DFT results

Nb4AlC2P (space group P-6m2); r2SCAN meta-GGA; phonon-limited resistivity at 300 K 26.2 μΩ cm
AgScZr2 (space group Pmm2); r2SCAN meta-GGA (remark: doubtful); phonon-limited resistivity at 300 K 101.1 μΩ cm
TiNbW2N4 (space group Amm2); DFT (PBEsol); phonon-limited resistivity at 300 K 23.2 μΩ cm
Ti2TaSi6 (space group C222); r2SCAN meta-GGA; phonon-limited resistivity at 300 K 12.6 μΩ cm